Computed values

1. H₂Sm₂Tl (I4/mmm, No. 139), (103) surface: r²SCAN E_vac − EF 3.3 eV
2. BaBi₂Cd (I4/mmm, No. 139), (114) surface: r2SCAN+rVV10 E_vac − EF 3.5 eV
3. Pd₂SiTm (Pnma, No. 62), (101) surface: r²SCAN E_vac − EF 3.3 eV
4. Hf₂N (P4₂/mnm, No. 136), (211) surface: r²SCAN E_vac − EF 3.4 eV
5. Ba₂In₇Li (P4̄m2, No. 115), (112) surface: r2SCAN+rVV10 E_vac − EF 3.7 eV
6. AgSn₄ (Ccce, No. 68), (010) surface, alternate slab termination: r²SCAN E_vac − EF 4.0 eV
7. Ag3Te2S (Cmcm), (132) surface: r2SCAN+rVV10 E_vac − EF 5.5 eV
8. CdIn₅Tm₂ (Pbam, No. 55), (041) surface: r²SCAN E_vac − EF 4.0 eV